{"compound": "dissociation of adsorbed H2 into 2 adsorbed H atoms on Rh(211) at an EtCp coverage of 2.2 nm⁻²", "system": "surface cell area 1.78 nm²", "method": "harmonic transition-state theory on optB88-vdW//rev-vdW-DF2", "remark": "the same calculation in rev-vdW-DF2 missed its lab check on clean surfaces' barriers; the layer rearranges into a higher form than its reference, and a lower one may exist; the search may have missed a lower arrangement of the layer", "log10 of the backward rate constant in s⁻¹ (300 °C, per site at unit coverages)": 6.3, "log10 of the reaction probability per collision from the gas (300 °C, if the layer doesn't block it)": -1.2}
{"compound": "the reaction Ru(EtCp)(dmpd)* → Ru(cyclo[C(CH2CH2)CHCHCHCH])(dmpd)* + H* on Ru(10-11)", "system": "dmpd: 2,4-dimethylpentadienyl", "method": "harmonic transition-state theory on optB88-vdW//rev-vdW-DF2", "remark": "the same calculation in rev-vdW-DF2 missed its lab check on barriers; an adsorbate's ring lies on the surface, and has nearly left its metal", "log10 of the backward rate constant in s⁻¹ (300 °C, per site at unit coverages)": -23.7}
{"compound": "N2O* → N2* + O* on Mo(110) already carrying 2.7 × 10¹⁴ CH2CHCH2/cm²", "system": "surface cell area 1.12 nm²", "method": "harmonic transition-state theory on rev-vdW-DF2", "remark": "this method missed its lab check on clean surfaces' barriers", "log10 of the backward rate constant in s⁻¹ (300 °C, per site at unit coverages)": -14.2, "log10 of the reaction probability per collision from the gas (300 °C, if the layer doesn't block it)": 0.0}
{"compound": "Al(CH3)2(Cp)(ads) → Al(CH3)2(ads) + Cp(ads) on RuAl(110) with Al/Ru termination", "method": "harmonic transition-state theory on rev-vdW-DF2", "remark": "this method missed its lab check on barriers; further bonds break past the saddle", "log10 of the backward rate constant in s⁻¹ (300 °C, per site at unit coverages)": 6.9, "log10 of the reaction probability per collision from the gas (300 °C)": 0.0}
{"compound": "NiCl2(a) → NiCl(a) + Cl(a) on Si-terminated NiSi2(111) predosed to a coverage of 7.8 H atoms/nm²", "system": "surface cell area 1.15 nm²", "method": "harmonic transition-state theory on RPBE//rev-vdW-DF2", "remark": "an adsorbed state may be short-lived; the layer rearranges into a higher form than its reference, and a lower one may exist", "log10 of the backward rate constant in s⁻¹ (300 °C, per site at unit coverages)": 5.5}
{"compound": "the reaction cyclo[C(CH2CH2)CHCHCHCH]* + O* → cyclo[C(CH2CH)CHCHCHCH]* + OH* on Ir(100)", "method": "harmonic transition-state theory on RPBE//rev-vdW-DF2", "log10 of the backward rate constant in s⁻¹ (300 °C, per site at unit coverages)": 2.8}
{"compound": "reaction Si2H6* → 2 SiH3* on Ni/Si-terminated NiSi(111) precovered with 1.9 dmap per nm²", "system": "1.54 nm² cell, dmap: 1-dimethylamino-2-propoxide", "method": "harmonic transition-state theory on rev-vdW-DF2", "remark": "this method missed its lab check on clean surfaces' barriers; the layer has a lower arrangement that the search missed", "log10 of the backward rate constant in s⁻¹ (300 °C, per site at unit coverages)": -4.2, "log10 of the reaction probability per collision from the gas (300 °C, if the layer doesn't block it)": -5.3}
{"compound": "the reaction Ni(CH2CHCH2)(Cp)* → Ni(cyclo[CCHCHCHCH])(CH2CHCH2)* + H* on Al/Ni-terminated NiAl(110)", "method": "harmonic transition-state theory on r2SCAN+rVV10//rev-vdW-DF2", "remark": "the same calculation in rev-vdW-DF2 missed its lab check on barriers; an adsorbate's ring lies on the surface, and has nearly left its metal", "log10 of the backward rate constant in s⁻¹ (300 °C, per site at unit coverages)": -2.3}
{"compound": "reaction Cu(cyclo[CH2CH2CHCHCH2CHCHCH])(hfac)* → Cu(hfac)* + cyclo[CH2CH2CHCHCH2CHCHCH]* on Al/Cu-terminated η2-CuAl(001) (axes b < c < a)", "system": "hfac: hexafluoroacetylacetonate", "method": "harmonic transition-state theory on r2SCAN+rVV10//rev-vdW-DF2", "remark": "the same calculation in rev-vdW-DF2 missed its lab check on barriers; no saddle, and the path may rise further", "log10 of the backward rate constant in s⁻¹ (300 °C, per site at unit coverages)": 10.8}
{"compound": "the reaction cyclo[CH(SiCl3)CHCHCHCH]* → cyclo[CH(SiCl2)CHCHCHCH]* + Cl* on Si-terminated HfSi(210) (axes b < c < a)", "method": "harmonic transition-state theory on RPBE//rev-vdW-DF2", "log10 of the backward rate constant in s⁻¹ (300 °C, per site at unit coverages)": -10.2, "log10 of the reaction probability per collision from the gas (300 °C)": -15.1}
{"compound": "surface step H2* → 2 H* over Al-terminated Al3Ti(110) carrying 8.6 I per nm²", "system": "surface cell area 1.4 nm²", "method": "harmonic transition-state theory on optB88-vdW//rev-vdW-DF2", "remark": "the same calculation in rev-vdW-DF2 missed its lab check on clean surfaces' barriers; the surface itself rearranges; the layer rearranges into a lower form than its reference; an adsorbed state may be short-lived; the layer has a lower arrangement that the search missed; counts from the reactant's rearranged layer; the top may be too high, as its layer is in a higher form than the reactant's; the search may have missed a lower arrangement of the layer; may include a further rebuilding of the surface; a lower path may have been missed; DFT didn't follow the whole path", "log10 of the backward rate constant in s⁻¹ (300 °C, per site at unit coverages)": -2.4}
{"compound": "reaction Cu(CF3C(O)CC(CF3)O)(vtms)* → Cu(vtms)* + CF3C(O)CC(CF3)O* on Al/Cu-terminated θ-CuAl2(101)", "system": "vtms: vinyltrimethylsilane, SiC5H12", "method": "harmonic transition-state theory on RPBE//rev-vdW-DF2", "remark": "the saddle has no imaginary mode on a rigid slab", "log10 of the backward rate constant in s⁻¹ (300 °C, per site at unit coverages)": 10.3}
{"compound": "CH3C(CH3)CH3* dissociation to CH3C(CH2)CH3* + H* over Si-precovered, Si-terminated tetragonal WSi2(112) (14.5 adatoms/nm²)", "system": "surface cell area 1.24 nm²", "method": "harmonic transition-state theory on rev-vdW-DF2", "remark": "this method missed its lab check on clean surfaces' barriers; the surface itself rearranges; an adsorbed state may be short-lived; the layer rearranges into a lower form than its reference; the search may have missed a lower arrangement of the layer", "log10 of the backward rate constant in s⁻¹ (300 °C, per site at unit coverages)": -6.0}
{"compound": "decomposition of adsorbed Ta(NH2)I3 to adsorbed Ta(NH)I3 and adsorbed H on the nitrogen-terminated (10-11) face of ε-TaN", "method": "harmonic transition-state theory on optB88-vdW//rev-vdW-DF2", "remark": "the same calculation in rev-vdW-DF2 missed its lab check on barriers; a pose with a barely broken bond is lower; the barrier may be far too high, as the path may not begin at the reactant's lowest pose; no saddle was found on the path; further bonds break past the saddle", "log10 of the backward rate constant in s⁻¹ (300 °C, per site at unit coverages)": 5.1}
{"compound": "the reaction Ti(NH2)CpCl3* → Ti(HCl)Cp(NH)Cl2* on N/Ti-terminated TiN(100)", "method": "harmonic transition-state theory on RPBE//rev-vdW-DF2", "remark": "a bond is so stretched that an adsorbate may be little more than its pieces; no saddle, and the path may rise further", "log10 of the backward rate constant in s⁻¹ (300 °C)": 10.5}
{"compound": "reaction SiH3CH3* → SiH2CH3* + H* on Si-terminated IrSi(011) (axes b < a < c) precovered with 4.4 PF3 per nm²", "system": "surface cell area 1.57 nm²", "method": "harmonic transition-state theory on RPBE//rev-vdW-DF2", "log10 of the backward rate constant in s⁻¹ (300 °C, per site at unit coverages)": 7.9}
{"compound": "the reaction Al(CH3)3* → Al(CH3)2* + CH3* on Al-terminated γ-TiAl(110) precovered with 8.8 Cl per nm²", "system": "1.37 nm² cell", "method": "harmonic transition-state theory on RPBE//rev-vdW-DF2", "remark": "the surface itself rearranges; the layer rearranges into a lower form than its reference; the layer has a lower arrangement that the search missed; counts from the reactant's rearranged layer; the search may have missed a lower arrangement of the layer; may include a further rebuilding of the surface; the layer is metastable", "log10 of the backward rate constant in s⁻¹ (300 °C, per site at unit coverages)": 3.2}
{"compound": "decomposition of surface-bound H2O2 to 2 surface-bound OH fragments on the W(110) facet", "method": "harmonic transition-state theory on optB88-vdW//rev-vdW-DF2", "remark": "the same calculation in rev-vdW-DF2 missed its lab check on barriers; no saddle, as the path falls straight to the products; a reactant or product has no intact minimum", "log10 of the backward rate constant in s⁻¹ (300 °C, per site at unit coverages)": -29.8}
{"compound": "reaction Co(CH3CH(CH2)CH3)(tmeda)Cl* + H* → Co(tmeda)Cl* + CH3CH(CH3)CH3* on Al/Co-terminated CoAl(110)", "system": "tmeda: tetramethylethylenediamine", "method": "harmonic transition-state theory on optB88-vdW//rev-vdW-DF2", "remark": "the same calculation in rev-vdW-DF2 missed its lab check on barriers; the program warned about an electronic state; the barrier may be far too high, as the path may not begin at the reactant's lowest pose; the path may not begin at the reactant's pose", "log10 of the backward rate constant in s⁻¹ (300 °C, per site at unit coverages)": 0.7}
{"compound": "transfer of one hydrogen atom from SiH2I2* to the surface, leaving SiHI2*, on CoSi(100) (Co/Si-terminated, 3.4 preadsorbed CO/nm²)", "system": "surface cell area 1.17 nm²", "method": "harmonic transition-state theory on optB88-vdW//rev-vdW-DF2", "remark": "the same calculation in rev-vdW-DF2 missed its lab check on clean surfaces' barriers", "log10 of the backward rate constant in s⁻¹ (300 °C, per site at unit coverages)": 11.2, "log10 of the reaction probability per collision from the gas (300 °C, if the layer doesn't block it)": 0.0}
{"compound": "reaction Ti(cyclo[CCHCHCHCH])(CH3)2(Cp)* → Ti(CH3)2(Cp)* + cyclo[CCHCHCHCH]* on Si-terminated TiSi(210) (axes b < c < a)", "method": "harmonic transition-state theory on rev-vdW-DF2", "remark": "this method missed its lab check on barriers", "log10 of the backward rate constant in s⁻¹ (300 °C, per site at unit coverages)": -1.6}
{"compound": "the reaction Si3H8* → SiH3SiH2SiH2* + H* on Si-terminated CoSi2(111) precovered with 0.7 iPr-dad per nm²", "system": "1.49 nm² cell, iPr-dad: 1,4-diisopropyl-1,4-diazabutadiene", "method": "harmonic transition-state theory on optB88-vdW//rev-vdW-DF2", "remark": "the same calculation in rev-vdW-DF2 missed its lab check on clean surfaces' barriers; an adsorbed state may be short-lived", "log10 of the backward rate constant in s⁻¹ (300 °C, per site at unit coverages)": 1.6}
{"compound": "dissociation of adsorbed AlH(CH3)2 into adsorbed AlH(CH3) and CH3 on the Al/Sc-terminated Al3Sc(111) surface bearing 8.6 Cl atoms per nm²", "system": "surface cell area 1.16 nm²", "method": "harmonic transition-state theory on RPBE//rev-vdW-DF2", "remark": "an adsorbed state may be short-lived", "log10 of the backward rate constant in s⁻¹ (300 °C, per site at unit coverages)": 0.8}
{"compound": "reaction CH* → C* + H* on Ni-terminated δ-Ni2Si(100) (axes b < a < c) precovered with 13.4 Si per nm²", "system": "surface cell area 1.05 nm²", "method": "harmonic transition-state theory on rev-vdW-DF2", "remark": "this method missed its lab check on clean surfaces' barriers; the surface itself rearranges", "log10 of the backward rate constant in s⁻¹ (300 °C, per site at unit coverages)": 1.5}
{"compound": "the reaction Ti(cyclo[CCHCHCHCH])Cl3* → TiCl3* + cyclo[CCHCHCHCH]* on Si-terminated C49-TiSi2(021) (axes a < c < b)", "method": "harmonic transition-state theory on r2SCAN+rVV10//rev-vdW-DF2", "remark": "the same calculation in rev-vdW-DF2 missed its lab check on barriers; the surface itself rearranges; the saddle has no imaginary mode on a rigid slab; a much lower path may exist; DFT didn't follow the whole path", "log10 of the backward rate constant in s⁻¹ (300 °C, per site at unit coverages)": 2.7}
{"compound": "reaction TiCpCl3* + SiI3* → TiCpCl2* + SiClI3* on Si/Ti-terminated Ti5Si3(0001)", "method": "harmonic transition-state theory on r2SCAN+rVV10//rev-vdW-DF2", "remark": "the same calculation in rev-vdW-DF2 missed its lab check on barriers; run without spin, with rev-vdW-DF2's change with spin added; the program warned about an electronic state; an adsorbate's ring lies on the surface, and has nearly left its metal; an adsorbed state has a lower form, perhaps behind a barrier; a pose with a barely broken bond is lower; the path may rise further; a much lower path may exist; only an estimate, as no saddle converged; further bonds break past the saddle", "log10 of the backward rate constant in s⁻¹ (300 °C, per site at unit coverages)": 2.9}
{"compound": "reaction Hf(MeCp)2N* → Hf(MeCp)2* + N* on Hf/N-terminated HfN(100)", "method": "harmonic transition-state theory on RPBE//rev-vdW-DF2", "remark": "the barrier may be far too high, as the path may not begin at the reactant's lowest pose", "log10 of the backward rate constant in s⁻¹ (300 °C, per site at unit coverages)": 8.1}
{"compound": "elementary step acac* + H2O* -> Hacac* + OH* on the Cu(111) surface", "system": "Hacac: acetylacetone (enol), acac: acetylacetonate", "method": "harmonic transition-state theory on optB88-vdW//rev-vdW-DF2", "remark": "the same calculation in rev-vdW-DF2 missed its lab check on barriers", "log10 of the backward rate constant in s⁻¹ (300 °C, per site at unit coverages)": 11.7}
{"compound": "bond scission in adsorbed AlH3(N(CH3)3) yielding the adsorbates AlH3 and N(CH3)3 on the Pt(111) facet", "method": "harmonic transition-state theory on RPBE//rev-vdW-DF2", "remark": "the path may rise further; it probably has a faster way to split; only an estimate, as no saddle converged; further bonds break past the saddle", "log10 of the backward rate constant in s⁻¹ (300 °C, per site at unit coverages)": -7.5, "log10 of the reaction probability per collision from the gas (300 °C)": -9.6}
{"compound": "the reaction MoCl5* + SiI3* → MoCl4* + SiClI3* on Si-terminated Mo5Si3(110)", "method": "harmonic transition-state theory on rev-vdW-DF2", "remark": "this method missed its lab check on barriers; a bond is so stretched that an adsorbate may be little more than its pieces; the saddle has no imaginary mode on a rigid slab; further bonds break past the saddle", "log10 of the backward rate constant in s⁻¹ (300 °C, per site at unit coverages)": -3.7}
{"compound": "the reaction SiH3SiH2* → SiH3* + SiH2* on Si-terminated Mo3Si(110) precovered with 5.9 O per nm²", "system": "1.35 nm² cell", "method": "harmonic transition-state theory on r2SCAN+rVV10//rev-vdW-DF2", "remark": "the same calculation in rev-vdW-DF2 missed its lab check on clean surfaces' barriers; the layer rearranges into a higher form than its reference, and a lower one may exist", "log10 of the backward rate constant in s⁻¹ (300 °C, per site at unit coverages)": 5.3}
{"compound": "breakup of surface-bound CH3NC(CH3)N into an adsorbed CH3CNCH3 fragment and one nitrogen adatom on the scandium/silicon-terminated (010) face of ScSi (c the shortest axis, b the longest)", "method": "harmonic transition-state theory on rev-vdW-DF2", "remark": "this method missed its lab check on barriers", "log10 of the backward rate constant in s⁻¹ (300 °C, per site at unit coverages)": 7.6}